BEEF-vdW run on Mn2Fe2Al7 (C2/m) (remark: doubtful) finished: mean atomic volume = 13.8 Å³ per atom
MACE-MPA-0 (machine-learned potential) run on UPdSb (P63/mmc) finished: mean atomic volume = 20.8 Å³ per atom
r2SCAN run on tetragonal RuIr8 (I4/mmm, No. 139) finished: mean atomic volume = 14.2 Å³ per atom
PET-OMat-S+D3(BJ) (machine-learned potential) run on SnPt2S3Se3 (P3m1), -1.6% biaxial strain in the (0001) plane (remark: doubtful: it relaxed to a cell whose proportions differ from the given one's by over 8%) finished: mean atomic volume = 19.9 Å³ per atom
r2SCAN run on tetragonal BaAlSiF (P4/nmm, No. 129) finished: mean atomic volume = 21.7 Å³ per atom
r2SCAN+SOC run on W3Au (Pm-3n) finished: mean atomic volume = 16.0 Å³ per atom
r2SCAN+D3(BJ) run on Sb4SeSTe4 (Pm) finished: mean atomic volume = 30.7 Å³ per atom
PBEsol run on cubic ScPtCuSn (F-43m, No. 216) finished: mean atomic volume = 16.7 Å³ per atom
r2SCAN+rVV10 run on tetragonal PtNi6Cu (P4/mmm, No. 123) finished: mean atomic volume = 11.2 Å³ per atom
PBEsol run on Fe3In2B2 (Cmmm) finished: mean atomic volume = 11.7 Å³ per atom
LDA run on tetragonal ZrMnGe (I4/mmm, No. 139) (remark: doubtful) finished: mean atomic volume = 15.4 Å³ per atom
rev-vdW-DF2 run on rhombohedral SbInPAs (R3m, No. 160), at 1 GPa finished: mean atomic volume = 29.4 Å³ per atom